Calculations on a freestanding (111)-oriented HfO2 thin film 6 cation layers thick, cut from the ferroelectric orthorhombic Pca2_1 phase (polar axis c, with 1 × (OH⁻ added on the positive face and H⁺ added on the negative face), doped with 1 Al for Hf and 1 interstitial H per 45 Å² cell, dopants in the outermost cation layer at the polarization's positive face) with r2SCAN on r2SCAN+rVV10 geometries (remark: not checked against measurements; sensitive to the arrangement of H) yield a doping-induced change in the vacuum level difference (positive polar surface minus negative polar surface) of 0.15 eV.